| Formula | Case | Theory | Remark | Result |
|---|---|---|---|---|
| Si$_3$N$_4$(0001) (β phase) covered by NH$_2$ at 6.0 per nm² and NH at 6.0 per nm² | etch step (*N)2(*NH)Si(NH2) + HF(g) + NH3(g) → (*N)(*NH)SiF(NH2) + *NH + NH3(g) (HF breaking the Si-N back bond (to *N), with NH3 as the proton's relay), surface area of 1.50 nm² per cell | rev-vdW-DF2//r²SCAN+rVV10 | r2SCAN+rVV10 missed its lab check on barriers | E$_a$,rev (from an intermediate) 0.23 eV |
| Ta on Ni's site in amorphous Ni50Zr50 | mean over sites | PBEsol on r²SCAN geometries | the same calculation in r2SCAN missed its lab check; a learned potential made the glass; only 1 site gave a value; sites were chosen for an easy hop of the host's atom | ΔE$_a$ vs Ni self-diffusion, vacancy hop (barrier difference − binding) -0.07 eV |